DFT results

PBEsol gives a free-standing 2D crystal of ordered Zr$_{0.5}$Ti$_{0.5}$Se$_2$ a valence band maximum below the vacuum level of 5.35 eV.